Computed values

compound; case; theory; Zr-N internuclear distance to the outgoing ligand in the undissociated reactant [Å]; overall Wiberg-Mayer bond order between the leaving ligand and the rest of the complex; relaxed force constant of the bond that breaks [N/m]; atoms-in-molecules (AIM) charge on the leaving ligand in the reactant [e]; ΔE_elec for dissociation into unrelaxed fragments [kJ/mol]
gas-phase reaction Zr(NMe2)3(acac) → Zr(NMe2)2(acac) + NMe2; acac: acetylacetonato; PBE0-D3(BJ); 2.059; 0.92; 268; -0.59; 374